formula  space group  functional  result  experimental value
spinel Cu2GeO4  I41/amd  DFT (r2SCAN)  density ρ 5.79 g/cm^3; energy above the lowest-energy combination of other phases 42 meV/atom; energy of cohesion 4.47 eV atom⁻¹  -
Fe3Ni  Cmmm  DFT (r2SCAN)  density ρ 8.18 g/cm^3; energy above the lowest-energy combination of other phases 38 meV/atom; energy of cohesion 4.69 eV atom⁻¹; density of states at the Fermi level 0.71 per eV per atom  -
SrCaO2  P4/mmm  DFT (r2SCAN)  density ρ 4.26 g/cm^3; energy above the lowest-energy combination of other phases 55 meV/atom; energy of cohesion 5.43 eV atom⁻¹  -
Fe₅GaGe₂  P2/c  DFT (r2SCAN)  density ρ 8.16 g/cm^3; energy above the lowest-energy combination of other phases 171 meV/atom; energy of cohesion 4.16 eV atom⁻¹; density of states at the Fermi level 0.53 per eV per atom  -
NaH₅P₂O₆  Cc  DFT (r2SCAN)  density ρ 2.16 g/cm^3; energy above the lowest-energy combination of other phases 7 meV/atom; energy of cohesion 4.17 eV atom⁻¹  -
BaSrY₄O₈  Pmc2₁  DFT (r2SCAN)  density ρ 5.56 g/cm^3; energy above the lowest-energy combination of other phases 4 meV/atom; energy of cohesion 6.68 eV atom⁻¹  -
Ni3Zn  I4/mmm  DFT (r2SCAN)  density ρ 9.09 g/cm^3; energy above the lowest-energy combination of other phases 20 meV/atom; energy of cohesion 3.96 eV atom⁻¹; density of states at the Fermi level 0.78 per eV per atom  -
Fe15Pt  Pm-3m  DFT (r2SCAN)  density ρ 8.94 g/cm^3; energy above the lowest-energy combination of other phases -3 meV/atom; energy of cohesion 4.80 eV atom⁻¹; density of states at the Fermi level 0.65 per eV per atom  -
ZnF2  Pbcn  DFT (r2SCAN)  density ρ 5.05 g/cm^3; energy above the lowest-energy combination of other phases -2556 meV/atom; energy of cohesion 3.66 eV atom⁻¹  ZnF2 (P42/mnm): cohesive energy = 3.63 eV per atom (heats of formation); ZnF2 (phase not stated): density = 4.95 g/cm³ (tetragonal)
Fe₅Al₄Si  P4/mmm  revTPSS  density ρ 6.16 g/cm^3; density of states at the Fermi level 0.88 per eV per atom  -
orthorhombic Ti₃Sn  -  DFT (r2SCAN)  density ρ 6.03 g/cm^3; energy above the lowest-energy combination of other phases 5 meV/atom; energy of cohesion 4.67 eV atom⁻¹; density of states at the Fermi level 0.71 per eV per atom  Ti3Sn (P63/mmc): density = 6 g/cm³
PrVO3  Pnma  DFT (r2SCAN)  density ρ 6.67 g/cm^3; energy above the lowest-energy combination of other phases -104 meV/atom  density = 6.759 g/cm³ (perovskite, from unit-cell volume)